Within DFT-PBEsol, a nanosheet of MoSeTe (-1.5% biaxial strain in its plane) (remark: doubtful) is found to have a density of states N(E) averaged over approximately E_F ± 0.2 eV of 0.195 states/eV per atom.
Within DFT-PBE, a nanosheet of VSSe is found to have an E_form of -0.80 eV/atom.